* low quartz (SiO2), C on the O site next to Sn on the Si site, in its lowest form at each charge: HSE06 hybrid DFT (remark: the spin is unsure; not checked against measurements) change in formation energy at a hydrostatic volume change of -1.5% (charge 0) 70 meV, change in formation energy at a hydrostatic volume change of +1.5% (charge 0) -63 meV, change in formation energy at -2% biaxial strain in the (001) plane (charge 0) 162 meV, change in formation energy at +2% biaxial strain in the (001) plane (charge 0) -135 meV, change in formation energy at -1% strain under uniaxial stress along [100] in the most favourable orientation (charge 0) 4 meV, change in formation energy at +1% strain under uniaxial stress along [100] in the most favourable orientation (charge 0) -86 meV
* Ruddlesden–Popper (RP) compound Ca5Hf4O13, stress-free, space group Cmc21, the ideal Ruddlesden-Popper cell's axes a ≤ b, single domain at 0 K and fixed strain: DFT (PBEsol) (remark: not checked against measurements) static permittivity along a 24.2, static permittivity along b 24.2, static permittivity along c 25.7
* Mo* on Si-terminated Mo3Si(110) pre-covered with 11.8 Si nm⁻², 1.35 nm² cell: r2SCAN+rVV10//rev-vdW-DF2 (remark: the same calculation in rev-vdW-DF2 missed its lab check on clean surfaces; the surface itself rearranges) formation energy (against Mo(s)) 0.27 eV, change in adsorption energy from the clean surface (positive if weaker) -1.00 eV
* HfZrO4 in Pc, Al on Hf's site next to F on O's site, polar orthorhombic phase, Hf and Zr in alternate (001) planes, charge -1, spin 1/2, on the O site with 2 Hf and 1 Zr at a mean 2.11 Å, about C1 symmetry, nucleus: Hf with 7 O at 2.06 to 2.33 Å, 3.26 Å from the atom with the most spin: r2SCAN on HSE06 geometries (remark: hardly checked against measurements for such a metal; the isotropic part lacks core polarization) isotropic ¹⁷⁷Hf hyperfine coupling a -14.2 MHz, axial ¹⁷⁷Hf hyperfine coupling b (A∥ = a + 2b) 1.82 MHz
* silylation channel of the gas-phase IrCl(CO)3 + SiH2Cl2 reaction leading to Ir(SiHCl2)(CO)3 + HCl: ωB97M-V//ωB97X-D3(BJ) (remark: not checked against measurements) transition-state enthalpy at 298 K (relative to the separated reactants, singlet path, step 2 of 2) 45.0 kJ/mol
* interstitial O near the HfO2/Si(001) interface, 0.7 Å into the Si from interface 1, the upper (001) face of Si against HfO2, bonded to 2 Hf + 1 Si at charge 0, bonded to 3 Hf at charge -2: HSE06 hybrid DFT (remark: one site in one model; shallow levels aren't counted; the defect moves or rebonds away from this site) stable charge across the gap of Si 0.00 e
* polar orthorhombic ZrO2 (space group Pca2_1) with 6.25% of the cations replaced by Mg and 6.25% by W, stress-free, one quasi-random Zr28Mg2W2O64 cell, lowest unconstrained path found for polarization reversal in 32 formula units: HSE06 on r2SCAN+rVV10 geometries (remark: not checked against measurements) switching barrier 8.5 meV per formula unit
* B1 MgO, Li on the Mg site next to Ti on the Mg site, charge 0, spin 1/2, about Cs symmetry, nucleus: Mg with 6 O at 2.07 to 2.13 Å, 2.96 Å from the atom with the most spin, mean of 2 alike: HSE06 hybrid DFT quadrupole coupling eQVzz/h of ²⁵Mg -1.29 MHz, field-gradient asymmetry η 0.25, net spin on the atom (in its Voronoi cell) 0.002 electrons